Simulation summary

HISS gives an O vacancy near the interface of Al2O3 on Al0.25Ga0.75N(0001) (4.8 Å into the amorphous Al2O3 from interface 1, the Ga face, (0001), of Al0.25Ga0.75N against Al2O3, at a site bonded to 3 Al) (remark: one site in one model; shallow levels aren't counted; a nearby site is lower; a lower state of another sort isn't counted; a lower structure may be missing) an equilibrium charge state with E_F = E_VBM of Al0.25Ga0.75N of 2 e and a stable charge state for the Fermi level at the Al0.25Ga0.75N conduction band minimum of 0.00 e.
HISS predicts that an N vacancy near the interface of Si3N4 on the polar faces of Al0.25Ga0.75N (1.4 Å into the amorphous Si3N4 from interface 2, the N face, (000-1), of Al0.25Ga0.75N against Si3N4, at a site bonded to 3 Si) (remark: one site in one model; shallow levels aren't counted) has an equilibrium charge state with E_F = E_VBM of Al0.25Ga0.75N of 1 e and a stable charge state for the Fermi level at the Al0.25Ga0.75N conduction band minimum of -1 e.